DFT results

Crystal  Space group  Functional  Field gradient Vzz (Al) [×10²¹ V/m²]  Field gradient's asymmetry (Al)  Quadrupole coupling size (Al) [MHz]  Highest NQR line (Al) [MHz]
BaPdCuAl  R3m  r2SCAN  3.90  0.00  13.8  4.15